Simulation summary

Task: estimate the HSE06 on r2SCAN geometries result for an additional indium atom in the amorphous Al2O3 matrix (charge +1, mean over cells) (remark: not checked against measurements; a learned potential made the glass; a lower path may be missing).
Answer: barrier to migrate 10 Å from its lowest site 3.65 eV

Q: What does r²SCAN give for an additional nickel atom in the amorphous WO3 matrix (charge +2, mean over cells) (remark: not checked against measurements; a learned potential made the glass)?
A: The barrier to migrate 10 Å from its lowest site is 1.97 eV.

Q: What does r²SCAN give for an excess Y atom dissolved in methylated organosilicate (SiCOH), one –CH3 per Si (charge +1, mean over cells) (remark: not checked against measurements; the glass is a bond-switching model; a saddle is unconfirmed; a lower path may be missing)?
A: The barrier to migrate 10 Å from its lowest site is 4.53 eV.

Task: estimate the r2SCAN+rVV10 on r2SCAN geometries result for an additional cobalt atom in the amorphous Y2Si2O7 matrix (charge 0, mean over cells) (remark: not checked against measurements; a learned potential made the glass).
Answer: barrier to migrate 10 Å from its lowest site 1.80 eV

Task: estimate the PBEsol on r2SCAN geometries result for an additional silver atom in the amorphous Ga2O3 matrix (charge +1, mean over cells) (remark: not checked against measurements; a learned potential made the glass; a lower path may be missing).
Answer: barrier to migrate 10 Å from its lowest site 2.31 eV

Task: estimate the r²SCAN result for an additional rhodium atom in the amorphous Zr2Al2O7 matrix (charge 0, mean over cells) (remark: not checked against measurements; a learned potential made the glass).
Answer: barrier to migrate 10 Å from its lowest site 1.79 eV

Task: estimate the DD-PBE0 on r2SCAN geometries result for an additional strontium atom in the amorphous AlN matrix (charge +2, mean over cells) (remark: not checked against measurements; a learned potential made the glass; a lower path may be missing).
Answer: barrier to migrate 10 Å from its lowest site 4.28 eV

Task: estimate the PBEsol on r2SCAN geometries result for an interstitial Ag impurity in hydrogenated silicon carbonitride dielectric (amorphous SiCN:H, [H] = 21 at.%) (charge 0, mean over cells) (remark: not checked against measurements; the glass is a bond-switching model; charge or spin leaves the guest in some cells; the guest binds to a flaw of the glass in some cells; a lower path may be missing).
Answer: barrier to migrate 10 Å from its lowest site 2.10 eV

Task: estimate the HSE06 on r2SCAN geometries result for an additional lanthanum atom in the amorphous ZrSiO4 matrix (charge +3, mean over cells) (remark: not checked against measurements; a learned potential made the glass).
Answer: barrier to migrate 10 Å from its lowest site 3.19 eV

Q: What does PBEsol on r2SCAN geometries give for an extra In atom in amorphous HfO2 (charge +3, mean over cells) (remark: not checked against measurements; a learned potential made the glass; a lower path may be missing)?
A: The barrier to migrate 10 Å from its lowest site is 3.40 eV.

Q: What does PBEsol on r2SCAN geometries give for an additional potassium atom in the amorphous TeO2 matrix (charge +1, mean over cells) (remark: not checked against measurements; a learned potential made the glass; a lower path may be missing)?
A: The barrier to migrate 10 Å from its lowest site is 1.52 eV.

Q: What does HSE06 on r2SCAN geometries give for an additional tin atom in the amorphous Ta2O5 matrix (charge +2, mean over cells) (remark: not checked against measurements; a learned potential made the glass)?
A: The barrier to migrate 10 Å from its lowest site is 2.79 eV.

Q: What does r²SCAN give for an extra Y atom in amorphous AlN (charge +1, mean over cells) (remark: not checked against measurements; a learned potential made the glass; a lower path may be missing)?
A: The barrier to migrate 10 Å from its lowest site is 4.43 eV.

Task: estimate the HSE06 on r2SCAN geometries result for a-SiOₓ with x = 1.75 and one extra In atom (charge +1, mean over cells) (remark: not checked against measurements; the glass is a bond-switching model).
Answer: barrier to migrate 10 Å from its lowest site 1.15 eV

Task: estimate the DD-PBE0 on r2SCAN geometries result for an extra Ir atom in amorphous MgAl2O4 (charge +1, mean over cells) (remark: not checked against measurements; a learned potential made the glass; a lower path may be missing).
Answer: barrier to migrate 10 Å from its lowest site 2.96 eV

Q: What does DD-PBE0 on r2SCAN geometries give for an extra Rh atom in organosilicate glass (SiCOH) with one methyl group to three Si (charge +1, mean over cells) (remark: not checked against measurements; the glass is a bond-switching model)?
A: The barrier to migrate 10 Å from its lowest site is 0.67 eV.

Task: estimate the DD-PBE0 on r2SCAN geometries result for interstitial Ag in a-SiN:H with 20 at.% H (charge 0, mean over cells) (remark: not checked against measurements; the glass is a bond-switching model; charge or spin leaves the guest in some cells; the glass settles at the lowest site, which raises the barrier).
Answer: barrier to migrate 10 Å from its lowest site 1.79 eV

Q: What does HSE06 on r2SCAN geometries give for an additional ruthenium atom in the amorphous Ge2As3Se5 matrix (charge 0, mean over cells) (remark: not checked against measurements; a learned potential made the glass; the guest binds to a flaw of the glass in some cells; the glass settles at the lowest site, which raises the barrier; a lower path may be missing)?
A: The barrier to migrate 10 Å from its lowest site is 2.53 eV.

Q: What does r2SCAN+rVV10 on r2SCAN geometries give for an additional cobalt atom in the amorphous SnO2 matrix (charge +3, mean over cells) (remark: not checked against measurements; a learned potential made the glass; a lower path may be missing)?
A: The barrier to migrate 10 Å from its lowest site is 2.72 eV.

Q: What does DD-PBE0 on r2SCAN geometries give for an extra Ir atom in amorphous SnO2 (charge -1, mean over cells) (remark: not checked against measurements; a learned potential made the glass; charge or spin leaves the guest in some cells; an electronic state is unsure; a saddle is unconfirmed; a lower path may be missing)?
A: The barrier to migrate 10 Å from its lowest site is 3.91 eV.

Q: What does r2SCAN+rVV10 on r2SCAN geometries give for an interstitial Rh atom in phosphosilicate glass with P/Si ratio 1/8 (charge +1, mean over cells) (remark: not checked against measurements; the glass is a bond-switching model)?
A: The barrier to migrate 10 Å from its lowest site is 1.24 eV.

Task: estimate the HSE06 on r2SCAN geometries result for amorphous BN (sp²-bonded) containing one interstitial Ag atom (charge +1, mean over cells) (remark: not checked against measurements; the glass is a bond-switching model).
Answer: barrier to migrate 10 Å from its lowest site 1.58 eV

Task: estimate the DD-PBE0 on r2SCAN geometries result for an additional gallium atom in the amorphous Ta2O5 matrix (charge +3, mean over cells) (remark: not checked against measurements; a learned potential made the glass).
Answer: barrier to migrate 10 Å from its lowest site 2.32 eV

Task: estimate the PBEsol on r2SCAN geometries result for an extra Mg atom in amorphous SrTiO3 (charge +2, mean over cells) (remark: not checked against measurements; a learned potential made the glass).
Answer: barrier to migrate 10 Å from its lowest site 1.99 eV